At the DFT (r2SCAN) level, a random substitutional alloy of Sc$_x$Mg$_{1-x}$B$_2$ (x = 0.75) (P6/mmm) shows a mixing energy per atom (ΔE$_{mix}$) of 3.2 meV atom⁻¹, a regular-solution coefficient of the mixing energy of 0.051 eV per shared site, a density ρ of 3.42 g/cm3 and a volume in excess of the Vegard's law prediction of 0.2 %. At the r2SCAN+U level, a (111)-oriented monoclinic Ca$_5$CoO$_6$ surface (C2/m) (outermost layer Ca$_2$O$_2$, subsurface CaCoO$_2$) shows a surface energy of 1.11 J m⁻². At the DFT (r2SCAN) level, a (010)-oriented monoclinic BrRe$_3$S$_4$ surface (P2$_1$/c) (outermost layer S, subsurface S and ReBr) shows a calculated band gap at the surface of 1.53 eV. At the r2SCAN with HSE06 band edges level, N at the Sn position in tetragonal PtRuSn$_2$Ta$_2$ (I$\bar{4}$2d) (optimal growth conditions for forming the defect) shows a formation energy E$_f$ of the defect with charge +1 for a Fermi level at the top of the valence band of 5.87 eV, a formation energy E$_f$ of the defect with charge 0 for a Fermi level at the top of the valence band of 6.11 eV, a formation energy E$_f$ of the defect with charge -1 for a Fermi level at the top of the valence band of 6.50 eV, a formation energy E$_f$ of the defect with charge -2 for a Fermi level at the top of the valence band of 7.39 eV and a formation energy E$_f$ of the defect with charge -3 for a Fermi level at the top of the valence band of 8.45 eV.